Calculated properties

Task: estimate the r2SCAN+U+rVV10 and HSE06 result for Cl₆MnRb₂ (Fm3̄m).
Answer: high-frequency dielectric constant ε_∞ 3.40, lattice contribution to the static dielectric constant 2.11, refractive index n 1.84, birefringence 0.000, reflectivity below the band gap 0.088 and electronic dipole polarizability 24.6 Å³ per formula unit

Q: What does r2SCAN and HSE06 give for KMnO₈Se₂ (P1̄)?
A: The high-frequency dielectric constant ε_∞ is 2.93, the lattice contribution to the static dielectric constant is 4.49, the refractive index n is 1.71, the birefringence is 0.144, the reflectivity below the band gap is 0.069 and the electronic dipole polarizability is 16.6 Å³ per formula unit.

Task: estimate the r²SCAN result for B₂H₁₀In₂N₂O₁₈P₄ (P1̄).
Answer: high-frequency dielectric constant ε_∞ 2.59, lattice contribution to the static dielectric constant 3.47, refractive index n 1.61, birefringence 0.018, reflectivity below the band gap 0.055 and electronic dipole polarizability 31.0 Å³ per formula unit

Q: What does HSE give for Cd₃Mg₂Se₅ (I4̄m2)?
A: The high-frequency dielectric constant ε_∞ is 5.22, the refractive index n is 2.29, the birefringence is 0.011, the reflectivity below the band gap is 0.153 and the electronic dipole polarizability is 38.3 Å³ per formula unit.

Task: estimate the r²SCAN result for BaC₄Ca₃O₁₂ (R32) (remark: has imaginary modes).
Answer: high-frequency dielectric constant ε_∞ 2.61, refractive index n 1.62, birefringence 0.161, reflectivity below the band gap 0.056, electronic dipole polarizability 22.5 Å³ per formula unit and highest polar longitudinal optical phonon frequency 1577 1/cm

Q: What does HSE give for strontium gallate (Ama2)?
A: The high-frequency dielectric constant ε_∞ is 3.00, the refractive index n is 1.73, the birefringence is 0.032, the reflectivity below the band gap is 0.072 and the electronic dipole polarizability is 9.80 Å³ per formula unit.

Task: estimate the HSE result for GeO₁₂S₃Zn (R3c).
Answer: high-frequency dielectric constant ε_∞ 2.59, refractive index n 1.61, birefringence 0.010, reflectivity below the band gap 0.054 and electronic dipole polarizability 17.5 Å³ per formula unit

Q: What does r²SCAN give for CaO₆TeZn₂ (R3)?
A: The high-frequency dielectric constant ε_∞ is 3.81, the lattice contribution to the static dielectric constant is 11.8, the refractive index n is 1.95, the birefringence is 0.040, the reflectivity below the band gap is 0.104 and the electronic dipole polarizability is 13.6 Å³ per formula unit.